Mo2VS3Se3 (Cm), sheet, 1 layer
functional: r²SCAN+D3(BJ)
mean distance to the nearest neighbour: 2.415 Å
height between the outermost atoms: 3.361 Å
lattice constant a: 3.244 Å
lattice constant b: 16.86 Å